We ran EAM (force field) on the (110) surface plane of cubic TiMo₃ intermetallic (Fm3̄m) (8.8-Å-thick slab) and found that its E_surf is 1.94 J m⁻².
When a neutral P vacancy (next to 4 Al) in GaAl3P4 (Amm2) (32-atom cell, from the pure elements) is calculated with r²SCAN, the formation energy is 4.68 eV.
When the (010) surface plane of monoclinic LaRuSi₂ (lanthanum ruthenium silicide) (P2₁/m) (10.2-Å-thick slab) is calculated with rVV10, the computed Eg is 0.00 eV.
When orthorhombic Yb₂AgAuIn₄ intermetallic (Amm2) is calculated with HSE, the average DOS within approximately ±0.4 eV of the Fermi level is 0.273 states/eV per atom and the mixing energy relative to YbAuIn₂ and YbAgIn₂ in the Cmcm structure is 3.610 meV/atom.
When a Sn_Ti center in orthorhombic ordered TiCl₁.₅I₁.₅ (Amm2) (1/8 substitution) is calculated with DFT-LDA (remark: doubtful: the moment doesn't fit the electron count, so bands are partly filled on this k-mesh), the cell spin magnetic moment is 1.504 μB and the highest spin magnetic moment among all atomic sites is 0.433 μB.
When the (101̄1) surface plane of hexagonal Ti₂Ta intermetallic (P6/mmm) (11.3-Å-thick slab) is calculated with r²SCAN, the average nearest-neighbor distance is 2.706 Å.
When rhombohedral Al₂Fe₂₅ intermetallic (R3̄m) (dopants on mutually distant sites) is calculated with HSE (remark: doubtful: it includes the strain energy of another functional's geometry), the energy change ΔE on forming the pair from isolated defects is 50.59 eV.
When tetragonal BaFeP (barium iron phosphide) (P4/nmm) is calculated with GGA-PBEsol, the min. optical phonon freq. at Γ (imag. as negative) is 67.48 cm^-1.
We ran GGA-PBEsol on a Vac_Au⁰ center (site 1 of 5) in tetragonal Au₁₂Ag₃Zn intermetallic (P4/mmm) (32-atom supercell, referenced to the pure elements) and found that its formation energy is 0.86 eV.
When the (100) surface of YAgSe2 (P-421m) (6.6 Å film) is calculated with HSE, the ionization potential (IP) is 6.88 eV.
When tetragonal Y₂InSn₂ intermetallic (P4/mbm) is calculated with GGA-PBEsol, the volume per atom is 26.0 Å^3/atom.
We ran r²SCAN on rhombohedral Mg₃Pb₄S₇ (magnesium lead sulfide) (R3̄m) and found that its lattice parameter a is 3.960 Å and its cell parameter along the c axis is 70.06 Å.
When the (110) surface plane of cubic KBaHgSb (potassium barium mercury antimonide) (F4̄3m) (8.7-Å-thick slab) is calculated with r²SCAN+rVV10, the E_vac − E_CBM is 2.46 eV.
When a slab cut parallel to the (100) plane of MgBiS₂Br (roughly 13 angstroms thick, using the ordered phase's crystallographic axes, outermost bismuth atoms replaced by antimony) is calculated with GGA-PBEsol, the E_vac − E_CBM is 4.50 eV.
When tetragonal Ti₂In₃ intermetallic (P4/m) is calculated with GGA-PBEsol, the average DOS within approximately ±0.2 eV of the Fermi level is 0.641 states/eV per atom, the Hill shear modulus is 54.96 GPa, the polycrystalline Young's modulus (Hill) is 139.0 GPa, the second-order elastic constant C11 is 161.9 GPa, the second-order elastic constant C12 is 63.69 GPa and the second-order elastic constant C13 is 71.83 GPa.
When monoclinic SrZrAs₂O₈ (C2/m) is calculated with r²SCAN, the E_form is -2.38 eV/atom.
We ran HSE on the (112̄0) surface plane of hexagonal NiNbP₂ (nickel niobium phosphide) (P6₃/mmc) (8.4-Å-thick slab) and found that its average DOS within approximately ±0.2 eV of the Fermi level is 0.281 states/eV per atom.
When an Al_Zn⁰ center in rhombohedral Zn₃Al₂Te₆ (zinc aluminum telluride) (R3) (33-atom supercell, referenced to the pure elements) is calculated with PET-MAD-S 1.6 (machine-learned potential), the formation energy is 0.21 eV.
When a Vac_In⁰ center (site 4 of 5) in monoclinic ordered In₀.₆₂₅Ga₀.₃₇₅As (Pm) (32-atom supercell, referenced to the pure elements) is calculated with r²SCAN (remark: doubtful), the formation energy is 3.66 eV.
We ran HSE on the (010) surface plane of triclinic Mg₂Pt₃Pd₈ intermetallic (P1̄) (17.7-Å-thick slab) and found that its average DOS within approximately ±0.2 eV of the Fermi level is 0.795 states/eV per atom.
We ran BEEF-vdW on the (112̄0) surface plane of trigonal In₄NP₃ (P3m1) (10.0-Å-thick slab) and found that its computed Eg is 0.63 eV.
We ran revTPSS on tetragonal CdSn₄Te₅ (cadmium tin telluride) (I4/m) and found that its computed Eg is 0.00 eV.
We ran r²SCAN on monoclinic Ca₃Pt₆PdB₂ (calcium platinum palladium boride) (C2/m) and found that its average DOS within approximately ±0.4 eV of the Fermi level is 0.245 states/eV per atom.
We ran HSE on a slab cut parallel to the (010) plane of TaW₃ intermetallic (film thickness ~9 Å, {110}-oriented with respect to the parent cubic axes, Nb in place of the outermost Ta) and found that its E_vac − EF is 4.70 eV.